We ran r2SCAN with independent particles and HSE06's gap, at long wavelengths on Bi2TiO5 (space group Cmc21, No. 36) (gap: HSE06, wavelength: 589, thickness: 500) and found that its long-wave refractive index by independent particles is 2.168 and its long-wave birefringence by independent particles is 0.023.
In experiments on La2Sn2O7 (Fd-3m), the optical gap is 3.93 eV (cubic, hydrothermal powder, 13 nm crystallites, from absorption edge, UV-vis diffuse reflectance). When La2Sn2O7 (space group Fd-3m) is calculated with DD-r2SCANH with spin-orbit coupling, the calculated band gap is 5.5 eV.
We ran ensemble Monte Carlo (on r2SCAN's valleys corrected by HSE06) on AgCd2GaS4 (space group I-42m) and found that its fall of the electrons' velocity between the field of its maximum and twice that field is 32 %, its maximum drift velocity of electrons is 1.91 10⁷ cm/s, its mean velocity of electrons over their first 50 nm at 100 kV/cm is 2.46 10⁷ cm/s and its drift velocity of electrons at 100 kV/cm is 1.46 10⁷ cm/s.
We ran r2SCAN, from the optical spectrum on Pd3Ag5 (space group Cmmm, No. 65) and found that its plasma energy of the free electrons is 6.67 eV.